Simulation summary

According to r²SCAN, TaMo₃C₄ (space group Pm-3m) (remark: doubtful: the cell and its end members may not have kept one structure) has a ΔE_mix vs. Fm-3m TaC and Fm-3m MoC of 1.690 meV atom⁻¹.
At the MS-B86bl level, TaMoC₂ (space group P4/mmm) (remark: doubtful) shows a ΔE_mix vs. Fm-3m TaC and Fm-3m MoC of -1.164 meV atom⁻¹.